| Crystal | Symmetry | Case | Method | Result |
|---|---|---|---|---|
| cubic SrHfO3 | Pm-3m | - | PBE | volume 14 Å³ per atom |
| NbGe2 | P3212 | neutral Nb-on-Ge antisite, 27-atom cell, Nb-rich | PET-MAD-S 1.6 (machine-learned potential) | defect formation energy 0.4 eV |
| WMoN2 | No. 194 | - | LDA | density of states within about 0.4 eV of the Fermi level 0.406 states/eV per atom |
| InGa3Al4P6As2 | No. 6 | - | PBE+D3 | hole mass (harmonic mean over directions) 0.225 m_e |